Computed values

1. Na$_2$ZnSnSe$_4$ (space group I$\bar{4}$2m): AM05+U directionally averaged hole effective mass (harmonic mean) 1.480 m_e
2. ZrRhAu$_2$ (space group P4/mmm): HSE06 (remark: without LO-TO splitting) highest optical phonon frequency at Γ 181 cm-1
3. AlB4N5 (space group I-4), at 2 GPa: DD-RSH-CAM theoretical smallest valence-to-conduction band gap at the same k-point 6.935 eV
4. BaVNiAs2 (space group I-4m2): LDA (remark: doubtful: it includes the strain energy of another functional's geometry) ΔE$_f$ -0.74 eV atom⁻¹
5. Ag$_8$Al (space group I4/mmm): r2SCAN+SOC density of states within about 0.2 eV of the Fermi energy 0.264 states/eV per atom
6. monoclinic WO3 (space group P21/c), +1% uniaxial strain along [010]: PBEsol (remark: doubtful: the cells may differ in a second way, such as a distortion that only some of them made, so their differences needn't come from the stated change; without LO-TO splitting) highest optical phonon frequency at Γ 1064 cm-1
7. Mg$_3$Hg$_3$Se$_5$Te (space group P3m1): PBEsol modulus of rigidity (Hill average) 13.28 GPa, Hill Young's modulus E$_H$ 36.38 GPa, second-order elastic constant C$_{11}$ 66.45 GPa, second-order elastic constant C$_{12}$ 41.67 GPa, second-order elastic constant C$_{13}$ 33.56 GPa, second-order elastic constant C$_{33}$ 69.79 GPa
8. TiNbC$_2$ (space group P$\bar{6}$m2): PBEsol bulk elastic modulus 231 GPa
9. rock-salt SnSe (space group Fm-3m), -4.5% uniaxial strain along [111]: LDA strain-induced change in total energy 8.393 meV/atom, uniaxial stress (tension positive) -2.212 GPa
10. CoAuSn$_4$ (space group P4/mmm): SOGGA density of states within about 0.4 eV of the Fermi energy 0.495 states/eV per atom
11. Ag$_2$AlF$_5$ (space group Immm): LDA V/N 12.2 Å3/atom
12. IrAl (space group Pm): r2SCAN V/N 14.2 Å3/atom